{"compound": "amorphous InGaZnO₄ cooled from the melt at 270 K/ps", "system": "O atom (of a hydroxyl; neighbours Zn at 2.09 Å (which has 4 O), In at 2.18 Å (5 O), In at 2.23 Å (5 O); H at 1.027 Å; 1.03 Å from the defect) at interstitial H (charge +1; as a hydroxyl; nearest metals In at 2.4 Å, In at 2.6 Å, Zn at 2.8 Å, Zn at 2.8 Å and Ga at 2.8 Å), broadening = 1 eV, energy calibrated to expt. ZnO peak", "method": "r²SCAN with a full core hole", "remark": "not checked against measurements; a learned potential made the glass", "σ_peak (O K-edge absorption, 1st of 3 peaks) [Mb]": 0.69, "peak absorption cross section at the oxygen K edge (2nd peak out of 3) [Mb]": 1.03, "maximum cross-section of the 3rd of 3 peaks in the O K-edge absorption spectrum [Mb]": 0.43}